When NO3Sr2Ta (Immm, orthorhombic) is calculated with a calculation of effective masses (r2SCAN on HSE06's structure, without spin-orbit coupling), the direction-averaged effective mass of electrons or holes, whichever is heavier (r2SCAN) is 0.40 m_0.

When CdLi5O3 (P2/m, monoclinic) is calculated with a calculation of effective masses (r2SCAN on HSE06's structure, without spin-orbit coupling), the direction-averaged effective mass of electrons or holes, whichever is heavier (r2SCAN) is 1.09 m_0.